Calculated properties

## free-standing HfO2 slab (parent phase: polar orthorhombic Pca21, orientation: (110), cation layers: 8), polar c axis, 1×2 supercell, clean surfaces
r2SCAN+rVV10 results
remark: the same calculation in HSE06 missed its lab check; the k-mesh can miss a band edge
ionisation energy (from the bulk band edge, mean of both faces): 6.25 eV

## unsupported (110) nanosheet comprising 8 cationic layers of m-ZrO2 (P21/c), 1 × (O → NH) per face per cell, cell area 39 Å²
HSE06 on r2SCAN+rVV10 geometries results
remark: not checked against measurements; sensitive to the arrangement of H; the k-mesh can miss a band edge
ionisation energy (mean of both faces): 6.05 eV
electron affinity (mean of both faces): 1.24 eV
calculated band gap (counting any surface states): 4.81 eV